According to DFT-r2SCAN, TiMo3 in Pm-3n has a net moment of 0.00 μB per atom.
At the DFT-r2SCAN level, SrCuPS4 in Cc shows a net moment of 0.00 μB per atom.
According to r²SCAN+rVV10, tantalum phosphide (Ta<sub>9</sub>P) in P4/nmm has a net moment of 0.00 μB per atom.
At the r²SCAN+rVV10 level, ZnBeSe2 in I-42d shows a net moment of 0.00 μB per atom.
At the DFT-PBE level, CsPd2BiSb in I4mm shows a net moment of 0.00 μB per atom.
According to DFT-r2SCAN, Zr2Ir2In in P4/mbm has a net moment of 0.00 μB per atom.
According to r²SCAN+rVV10, strontium bismuth oxide (Sr<sub>4</sub>Bi<sub>2</sub>O) in I4/mmm has a net moment of 0.00 μB per atom.
According to DFT-PBE, intermetallic LaZrBi in P4/nmm has a net moment of 0.09 μB per atom.